First-principles data

Fe2SnZr (Fm-3m, #225) by MS-B86bl → theoretical bandgap energy 0.6 eV
AlInO3 (R3c, #161), -2% (10-10) biaxial strain by GW (G0W0 from HSE06) → theoretical bandgap energy 4.9 eV